First-principles data

| Compound | Symmetry | Functional | Lattice parameter along the a axis [Å] | Lattice constant c [Å] | ρ [g/cm^3] | Mean nearest-neighbour distance [Å] | Shortest interatomic contact [Å] |
|---|---|---|---|---|---|---|---|
| Co5InAl4 | P4/mmm | PBEsol | 2.838 | 14.79 | 7.212 | 2.462 | 2.428 |